Computed values

HSE06 gives Cs2CuSb (Cmcm, #63) an E_f of -0.40 eV/atom. r2SCAN predicts that Eu2IrPt (Amm2, #38) has an E_f of -0.66 eV/atom. PBE gives LaPdTe (P63/mmc) a D_calc of 8.04 g/cm^3, an E_hull (compound itself excluded from the hull) of 101 meV atom⁻¹, a cohesion energy of 4.60 eV/atom and a Fermi-level density of states of 1.08 per eV per atom. r2SCAN gives Ag3SbS4 (I-42m, #121) a net magnetization of 0.00 μ_B/atom. r2SCAN predicts that ZrMnFeIr5 (I4mm) has an E_f of -0.50 eV/atom. r2SCAN gives Fe3Pb (Pm-3m, #221) a cell volume per atom of 14.8 Å^3/atom. HSE06 predicts that ScSn2NbO6 (P-31c, #163) has a calculated minimum vertical gap between the valence and conduction bands of 2.86 eV. r2SCAN gives Li4SrEuPb2 (R-3m, #166) a max. atomic moment of 6.92 Bohr magnetons, a magnetisation μ_0M of 0.00 T, a magnitude of the spin polarisation of the Fermi-level density of states of 0.0 % and an energy change from FM to the most stable non-FM ordering of -1 meV per magnetic atom.